crystal  symmetry  case  method  remark  result  expt.
Al(CH3)3 adsorbed on Al-terminated RuAl(100) precovered with 3.1 (Cp) per nm²  -  in-plane cell area 1.61 nm²  rev-vdW-DF2  this method missed its lab check on clean surfaces; the clean surface's cell may differ in width; it binds differently on the clean surface  change in adsorption energy relative to the clean surface (positive = weaker binding) 0.83 eV  -
GaP (gallium monophosphide)  -  cobalt atom occupying a gallium lattice site, total spin moment of 2 μB in the 0 charge state and 3 μB in the -1 charge state  HISS  depends on the cell's size; this method missed its lab check  (0/−) level relative to the valence band maximum 0.15 eV; (0/−) level's depth below the conduction band minimum 2.39 eV  GaP (F-43m): defect level above the valence band = 0.41 eV (for Co, deep acceptor), defect level below the conduction band = 0.33 eV (for Co, acceptor, one of two levels)
HfZrO4 (hafnium zirconate)  Pc, No. 7  magnesium atom occupying a hafnium lattice site complexed with a tungsten atom occupying a hafnium lattice site, polar orthorhombic phase, Hf and Zr in alternate (001) planes, charge -1, spin 1/2, about C1 symmetry, nucleus: Mg with 6 O at 2.07 to 2.26 Å, part of the defect, 3.64 Å from the atom with the most spin  PBEsol on HSE06 geometries  the isotropic part lacks core polarization  ²⁵Mg isotropic hyperfine coupling constant 0.01 MHz; ²⁵Mg axial hyperfine parameter b (A∥ = a + 2b) -0.09 MHz  -
clean (-111)-oriented monoclinic HfO2 surface  -  Cl atom (bonded to 2 Hf of the surface) of reacted SiMe2Cl2 (split into C2H6ClSi (on Hf and O) and Cl (on Hf)), areal coverage of 0.76 per square nanometer  r2SCAN+rVV10  other products may be lower  smallest r(Cl–Hf) to a substrate atom 2.61 Å; maximum Cl–Hf bond distance to the substrate 2.96 Å; height above the topmost non-hydrogen atom of the adsorbate-free surface 0.9 Å  -
rock salt GaN with Mg on 25% of the cation sites and Sn on 25% of the cation sites  -  stress-free, one quasi-random Ga24Mg12Sn12N48 cell  r2SCAN+rVV10  -  volume per cation site 20.52 Å³  -
substrate-free Hf0.5Zr0.5O2 film with a thickness of 6 cation layers, cut parallel to the (010) plane of the polar Pca21 crystal  -  polar axis c, Hf and Zr in alternate planes, 2×1 cell, bare, doped with 1 Ge for Hf per 53 Å² cell, dopants in the middle layers  one-shot HSE06 on r2SCAN+rVV10 orbitals and geometries  not checked against measurements  solution energy E_sol of Ge from rutile-type GeO2, with release of monoclinic HfO2 0.364 eV per Ge  -
amorphous multicomponent oxide with In, Ga and Zn cations in a mole ratio of 1:3:6  -  O atom (bonded to 3 Ga; 3.90 Å from the defect) at interstitial H (charge +1; as a hydroxyl; nearest metals Zn at 2.3 Å, Zn at 2.4 Å, Zn at 2.5 Å, Ga at 2.8 Å and Zn at 2.8 Å)  HSE06 on r2SCAN geometries  such values missed their lab check; a learned potential made the glass  NQCC C_Q for ¹⁷O 4.57 MHz  -
transition state for gas-phase ligand exchange between HfH3(CH3O) and AlH3 to give HfH4 and AlH2(CH3O)  -  S = 0 pathway  ωB97X-D3(BJ)  -  breaking hafnium–oxygen bond distance 1.93 Å; Mayer bond order of the breaking Hf–O bond 0.93; breaking aluminum–hydrogen bond distance 2.11 Å; Mayer bond order of the breaking Al–H bond 0.18; forming Hf–H bond length 1.87 Å; Hf–H Mayer bond order (forming bond) 0.79  -
Ir(acac)(CO)2* → Ir(CH3C(O)CC(CH3)O)(CO)2* + H* on Ir(211) with 7.7 preadsorbed NH per nm²  -  1.82 nm² cell, acac: acetylacetonate  RPBE//rev-vdW-DF2  it may split as it lands; the barrier may be far too high, as the path may not begin at the reactant's lowest pose; the reactant is unbound in this method, so this means little  activation barrier relative to the adsorbed reactant 0.73 eV  -
α-Al2O3(0001) (hydroxylated, bridging OH: 15.3 nm⁻²)  -  band of the Al-O stretch of OH bonded to two Al and Hf (mixed with the Al-O stretch of OH bonded to two Al; one mode per cell) at the reacting site after the step O-H* + O-Hf(OH)3* → (O)2Hf(OH)2* + H2O (earlier: HfCl4 binds at O-H and loses Cl as HCl, then H2O replaces the grafted group's Cl with OH, releasing HCl (three times)), in-plane cell area of 1.4 nm²  rev-vdW-DF2  such values missed their lab check in r2SCAN+rVV10; the product may have lower forms; less sure, as it couples to atoms that were held  harmonic frequency 643 1/cm  -
the reaction Ru(cymene)(tmm)(g) + 14 HCHO(g) → Ru(s) + 7 C2H2(g) + 14 CO(g) + 17 H2(g)  -  cymene: p-cymene, tmm: trimethylenemethane  rev-vdW-DF2  this method missed its lab check, putting depositions too far uphill  reaction energy without zero-point or thermal corrections 22.96 eV; Gibbs free energy of reaction at 200 °C and 1 bar partial pressure of each gas 4.26 eV; Gibbs free energy of reaction at 300 °C and 1 bar partial pressure of each gas 1.13 eV; Gibbs free energy of reaction at 400 °C and 1 bar partial pressure of each gas -2.05 eV  -
the reaction NH* → H* + N* on Rh(100)  -  -  harmonic transition-state theory on optB88-vdW//rev-vdW-DF2  the same calculation in rev-vdW-DF2 missed its lab check on barriers  log10 of the forward rate coefficient in s⁻¹ at 200 °C -0.1; log10 of the forward rate coefficient in s⁻¹ at 300 °C 2.3; log10 of the forward rate coefficient in s⁻¹ at 400 °C 4.0; log10 of the site-normalized backward rate constant in s⁻¹ at unit coverages, 300 °C 2.7  -
short-circuited Pt(111)/Hf0.5Zr0.5O2(111)/Pt(111) capacitor with the film in the ferroelectric Pca2_1 phase  -  6 cation planes thick, ordered alloy, fcc Pt strained to fit the film, abrupt single-domain model, polarization counted from cubic fluorite, with Al in place of all the outermost cations and 1/2 O removed for each outermost cation at its top interface, polarized away from the top interface  RPBE on r2SCAN+rVV10 geometries  not checked against measurements; an electrode reconstructed  out-of-plane electric field in the film (negative when opposite to the polarization) -0.5 MV/cm  -
Al4AsSb3  P-43m, No. 215  carbon in an interstitial position, ordered alloy  r2SCAN+rVV10  -  QTAIM charge of the C atom with the defect in the +1 charge state -1.83 e; QTAIM charge of the C atom with the defect in the 0 charge state -2.00 e; QTAIM charge of the C atom with the defect in the -1 charge state -2.34 e; QTAIM charge of the C atom with the defect in the -2 charge state -2.39 e  -
GaAs (gallium monoarsenide)  -  arsenic-on-gallium antisite complexed with a gallium monovacancy, charge -2, spin 1/2, about Cs symmetry, nucleus: As with 3 Ga at 2.43 to 2.44 Å, 7.84 Å from the atom with the most spin  DD-PBE0 on HSE06 geometries  rough, as it's sensitive to the k-mesh  quadrupole coupling constant e²qQ/h of ⁷⁵As -30.7 MHz  -
gaseous YCl2(OSiMe3)  -  name: dichloro(trimethylsiloxo)yttrium  G0W0@ωB97X-D3(BJ)//ωB97X-D3(BJ)  not checked against measurements  IE of occupied level 1, numbered from the top with degenerate levels merged 10.6 eV; IE of occupied level 2, numbered from the top with degenerate levels merged 11.5 eV; IE of occupied level 3, numbered from the top with degenerate levels merged 11.6 eV; IE of occupied level 4, numbered from the top with degenerate levels merged 11.8 eV; IE of occupied level 5, numbered from the top with degenerate levels merged 12.4 eV; IE of occupied level 6, numbered from the top with degenerate levels merged 12.6 eV  -
amorphous GaZnO_x (Ga/Zn = 1/1)  -  O atom (bonded to 1 Ga and 3 Zn; to 1 Ga and 2 Zn without the defect; 2.52 Å from the defect) at interstitial H (charge -1; as H on metal; nearest metals Zn at 1.7 Å, Zn at 1.7 Å, Ga at 2.6 Å, Ga at 3.0 Å and Zn at 3.4 Å)  LAK on r2SCAN geometries  such values missed their lab check; a learned potential made the glass; the structure isn't a minimum in HSE06; usually not the lowest form at this charge  NQCC C_Q for ¹⁷O 2.34 MHz  -
gaseous Te(vinyl)2  -  name: divinyltellurium  G0W0@ωB97X-D3(BJ)//ωB97X-D3(BJ)  not checked against measurements  IE of occupied level 2, numbered from the top with degenerate levels merged 10.2 eV; IE of occupied level 3, numbered from the top with degenerate levels merged 10.9 eV; IE of occupied level 4, numbered from the top with degenerate levels merged 11.6 eV; IE of occupied level 5, numbered from the top with degenerate levels merged 14.2 eV; IE of occupied level 6, numbered from the top with degenerate levels merged 14.5 eV; IE of occupied level 7, numbered from the top with degenerate levels merged 15.5 eV  -
Nb (columbium)  Im-3m, No. 229  (110) cleavage with H occupying interstitial sites on the fracture plane, Γ_H = 3.24 nm⁻² (1 per 4 primitive 2D cells), cell charge q = 0, cut between atomic planes spaced by 2.34 Å, post-cleavage state with H on the geometry-optimized surface  r2SCAN meta-GGA  -  vacuum work function (of the face with H) 4.44 eV  -
bare GaN(10-10)  -  gain peak (mostly the rock of CH3 bonded to N; the 2nd highest in wavenumber of 4 such) in the infrared difference spectrum (after less before, reacting groups only, field normal to the surface, 20 cm-1 line width) of the step Hf(NMe2)4 → Hf(NMe2)3* + NMe2*, in-plane cell area of 1.0 nm²  r2SCAN+rVV10  the product may have lower forms  harmonic frequency 1238 1/cm  -
amorphous InGaO_x (In/Ga = 3/1)  -  H atom (of a hydroxyl; nearest O at 0.987 and 1.79 Å; its O has In at 2.21 Å (which has 5 O), In at 2.22 Å (4 O)) at interstitial H (charge -1; as a hydroxyl; nearest metals In at 2.5 Å, In at 2.6 Å, In at 2.8 Å, In at 3.0 Å and In at 3.3 Å)  HSE06 on r2SCAN geometries  such values missed their lab check, which had only other elements; a learned potential made the glass; it may ionize in a larger cell; metals trap two of the electrons, and in HSE06 such forms are almost never as stable as charge +1  ²H quadrupole coupling constant C_Q 0.233 MHz; quadrupole asymmetry parameter η 0.06  -
single Rh-for-Nb substitution 4.1 Å under the terminating Si plane of NbSi2(10-12)  -  -  r2SCAN+rVV10 on rescaled rev-vdW-DF2 geometries  the same calculation in rev-vdW-DF2 missed its lab check on pure metals  E_f(Rh_Nb) with respect to solid Rh and Nb 0.99 eV  -
substrate-free ZrO2 film with a thickness of 6 cation layers, cut parallel to the (100) plane of the polar Pca21 crystal  -  polar axis: c, surface substitution: one O by 2 Cl, substitutions per face: 1, cell area: 26 Å²  HSE06 on r2SCAN+rVV10 geometries  not checked against measurements; the bare film is only metastable  surface reaction energy for HCl on the bare film, per O swapped for 2 Cl with H2O eliminated (negative if downhill) -0.704 eV; IP − IP_bare (each from the bulk valence band edge and averaged over both faces) 0.73 eV  -
Si(100)-(2×1):H,OH with one of each on every dimer and all OH along the same edge of the row  -  O atom (in a molecule with no bond to the surface; bonded to H and O; accepting an H bond from O, donating an H bond to O; one of 2 alike) of intact adsorbed H2O2, areal coverage of 0.85 per square nanometer  r2SCAN ΔSCF on r2SCAN+rVV10 geometries  the surface is metastable, as it has a lower form; at best metastable, as a reacted form is lower; less sure, as electrons probably drifted into a level that the hole pulls down; a charge-transfer final state, so the main line may lie higher  O 1s core ionization energy (relative to the vacuum level of the surface with no adsorbate, calibrated using one experimental peak) 537.59 eV  -
amorphous In-Zn oxide (In:Zn = 5:1)  -  O atom (bonded to 3 In and 1 Zn; 2.79 Å from the defect) at an O vacancy holding one H (charge +1; as H on metal; the missing O was bonded to 4 In; nearest metals In at 2.1 Å, In at 2.2 Å, In at 2.2 Å, In at 2.4 Å and In at 3.8 Å)  LAK on r2SCAN geometries  such values missed their lab check; a learned potential made the glass; includes a lasting rearrangement of the glass  NQCC C_Q for ¹⁷O 2.60 MHz  -
amorphous InGaO_x (In/Ga = 1/1)  -  Ga atom (neighbours O at 1.85, 1.86, 1.86, 2.04 and 2.15 Å; nearest metal Ga at 2.94 Å; 2.53 Å from the defect) at interstitial H (charge +1; as a hydroxyl; nearest metals Ga at 2.5 Å, In at 2.6 Å, In at 2.9 Å, Ga at 3.1 Å and Ga at 3.2 Å)  r2SCAN meta-GGA  not checked against measurements; a learned potential made the glass; without the cell's charged background, about 0.2 eV higher per unit of positive charge; with the core hole its sign may differ  initial-state ΔBE(Ga 1s) vs. the Ga mean in the defect-free film -0.02 eV; Ga 1s binding energy shift without final-state effects, relative to the same atom in the absence of the defect 0.39 eV  -
amorphous multicomponent oxide with In, Ga and Zn cations in a mole ratio of 2:1:1  -  O atom (bonded to 2 Ga and 1 Zn; to 1 In, 2 Ga and 1 Zn without the defect; 2.65 Å from the defect) at interstitial H (charge -1; as a hydroxyl; nearest metals Ga at 2.4 Å, In at 2.5 Å, Ga at 2.7 Å, Zn at 2.7 Å and In at 2.7 Å)  r2SCAN meta-GGA  not checked against measurements; a learned potential made the glass; metals trap two of the electrons, and in HSE06 such forms are almost never as stable as charge +1; includes a lasting rearrangement of the glass; without the cell's charged background, about 0.2 eV higher per unit of positive charge; with the core hole its sign may differ  initial-state ΔBE(O 1s) vs. the O mean in the defect-free film 0.18 eV; O 1s binding energy shift without final-state effects, relative to the same atom in the absence of the defect 0.12 eV  -
ZrSiO4  I41/amd  N on O's site, charge +3, spin 1, about C1 symmetry, nucleus: O with 1 Si at 1.63 Å and 2 Zr at 2.17 to 2.23 Å, 2.95 Å from the atom with the most spin  HSE06 hybrid DFT  this charge is never the stable one; a lower, rearranged state exists  p contribution to the site's PAW-sphere spin magnetisation 0.011 electrons  -
reaction of H3O⁺(aq) with the SiO2 model cluster Si(OH)F2-OSiH3 that hydrolyzes the Si–O bond  -  4 added explicit waters, c(etchant) = 1 mol/L, along the associative path  ωB97M-V/C-PCM//B3LYP-D4  this method missed its lab check; in ωB97M-V/SMD it lies below a neighboring minimum, so is no barrier from that side; probably too high, as the hydronium must stay beside the bond  ΔG of TS2 vs. separated reactants (H transfer, 25 °C) 63.8 kJ mol⁻¹; TS3 free energy referenced to the free reactants (H transfer, 25 °C) 67.3 kJ mol⁻¹  -
crystalline InP (F-43m) containing 6.25 Pb_In impurities per hundred In sites (1.2×10²¹ cm⁻³)  -  periodic impurity array (q = 0), undoped r2SCAN+rVV10 latt. params., w/o SOC  LAK on r2SCAN geometries  not checked against measurements; its carriers are neither clearly free nor bound  shift of the valence band maximum on doping, referenced to the host atomic cores -0.010 eV; fraction of spectral weight preserved at the valence band edge 99 %; lead character of the valence band edge 1.3 %; spin splitting at the top of the valence band (E_minority − E_majority) 0.048 eV  -
single Hf adatom on a MoSe2 monolayer  -  -  r2SCAN+rVV10  this method missed its lab check on metal adatoms; the adatom is metastable, as it's lower once it enters or rearranges the surface; functionals disagree on its spin  Ead, free-atom reference (negative for exothermic adsorption) -2.312 eV  -
HI* dissociation to H* and I* on the Si-terminated Mo5Si3(110) surface  -  -  harmonic transition-state theory on RPBE//rev-vdW-DF2  the reactant is unbound in this method, so this means little  log10 of the forward rate coefficient in s⁻¹ at 200 °C 12.0; log10 of the forward rate coefficient in s⁻¹ at 300 °C 12.2; log10 of the forward rate coefficient in s⁻¹ at 400 °C 12.3  -